Computed values

1. high-temperature clinoenstatite (MgSiO$_{3}$) [C2/c], uniaxially strained by -0.5% along [100]: PBE lattice constant a 10.13 Å, lattice constant b 8.852 Å, lattice constant c 5.366 Å, density 3.000 g/cm³, mean distance to the nearest neighbour 1.710 Å, shortest distance from O to its first shell of neighbours 1.607 Å [experimental value: unstrained MgSiO3 (phase not stated): density = 3.19 g/cm³ (monoclinic)]